DFT results

Compound, Symmetry, Method, Excess of the least direct gap over the band gap by DD-r2SCANH [eV]
Sr2Bi2O3S2, C2, DD-r2SCANH with spin-orbit coupling, 0.10
cubic perovskite RbMgF3, -, DD-r2SCANH with spin-orbit coupling, 0.04
Li2Pd2PtO7, C2/m, DD-r2SCANH with spin-orbit coupling, 0.14
NaSi2BO6, I-4, DD-r2SCANH, 0.00
NaLaS2, R-3m, DD-r2SCANH with spin-orbit coupling, 0.45
SrLa2Ga2O7, I4/mmm, DD-r2SCANH with spin-orbit coupling, 0.25
ScAlSi2O7, C2, DD-r2SCANH, 0.06
Li2SnSe3, Cc, DD-r2SCANH with spin-orbit coupling, 0.00
B2O3, R3, DD-r2SCANH, 0.08
Li4HgAs2Se8, P-4, DD-r2SCANH with spin-orbit coupling, 0.01
BaSb2O6, P63/mcm, DD-r2SCANH with spin-orbit coupling, 0.42
LiLuSiO4, I-4, DD-r2SCANH with spin-orbit coupling, 0.25
orthorhombic KBF4, -, DD-r2SCANH, 0.04
calcite-type MgCO3, -, DD-r2SCANH, 0.45
Ca4OCl6, P63mc, DD-r2SCANH, 0.04
CsAgCl2, I-42d, DD-r2SCANH with spin-orbit coupling, 0.00
chalcopyrite AgGaS2, I-42d, DD-r2SCANH with spin-orbit coupling, 0.00
Sr2Bi2O2Se3, C2/m, DD-r2SCANH with spin-orbit coupling, 0.03
SrTaO2N, P4/mbm, DD-r2SCANH with spin-orbit coupling, 0.00
K2Pb2O3, I213, DD-r2SCANH with spin-orbit coupling, 0.02
Ba2TaO3N, I4mm, DD-r2SCANH with spin-orbit coupling, 0.67
Ca3SiH2, Cmcm, DD-r2SCANH, 0.00
SrBiO2I, P21/m, DD-r2SCANH with spin-orbit coupling, 0.47
orthorhombic LuAlO3, -, DD-r2SCANH with spin-orbit coupling, 0.00